a single Ru adatom at a B step (with a triangular microfacet), with Ag in every third site of its edge, of Ru(0001) by DFT-PBEsol (remark: the same calculation in r2SCAN+rVV10 missed its lab check on metal adatoms; the adatom is metastable, as it's lower once it enters or rearranges the surface; functionals disagree on its spin; the added element's arrangement is assumed) → E_ad at the lower side of the step edge (isolated-atom reference, negative = stable) -6.828 eV
lone copper adatom at an A step on Cu(111) whose edge has antimony in every second site by DFT-PBEsol (remark: the same calculation in r2SCAN+rVV10 missed its lab check on metal adatoms; the adatom is metastable, as it's lower once it enters or rearranges the surface; the added element's arrangement is assumed) → E_ad at the lower side of the step edge (isolated-atom reference, negative = stable) -3.613 eV